Simulation summary

MoCoGa (space group I4mm) by r²SCAN -> average volume per atom 13.1 Å³/atom
Ge4S2SeTe (space group R3m), (11-20) surface, 7.8 Å film by HSEsol -> valence band maximum below the vacuum level 5.32 eV
Ti$_{2}$CoNiPt$_{4}$Al$_{4}$ (space group Cm) by r²SCAN -> average distance between Co and its 12 nearest neighbours 2.681 Å, average distance between Ni and its 12 nearest neighbours 2.691 Å
Sc6MoAs2 (space group P-62m), (10-10) surface, 6.3 Å film by PBEsol+DMFT -> largest paramagnetic-state d-shell local moment at long times 0.068 μ_B, largest instantaneous d-electron local moment 1.766 μ_B, m*/m$_{band}$ 1.008
(11$\bar{2}$0) Zr$_{2}$Se surface (space group P6$_{3}$/mmc), 5.2 Å film by HSE06 (remark: doubtful: it includes the strain energy of another functional's geometry) -> E$_{surf}$ 1.61 J/m2
BaZnGa (space group P6$_{3}$/mmc) by r²SCAN -> cell length a 4.385 Å, lattice parameter c 10.33 Å
(110) GdRhSi surface (space group Pnma), 7.3 Å film by PBEsol -> E$_{vac}$ − E$_{F}$ 3.59 eV
Hf3RhCo2Al3 (space group P-62m) by r²SCAN -> calculated VBM–CBM gap 0.00 eV
CuMn$_{2}$S$_{4}$ (space group I4$_{1}$/amd), Zn replacing Mn (ZnMn), 1 in 8 by PBEsol -> energy of substitution 0.98 eV
(001) Na$_{2}$HgF$_{4}$ surface (space group C2/m), 10.2 Å film by vdW-DF3-opt2 -> conduction band minimum below the vacuum level 4.27 eV
K2IrO4 (space group C2/m), (001) surface, 17.4 Å film by BEEF-vdW -> calculated VBM–CBM gap 0.00 eV
(010) TlF$_{3}$ surface (space group Pnma), 10.6 Å film by r²SCAN -> E$_{surf}$ 0.31 J/m2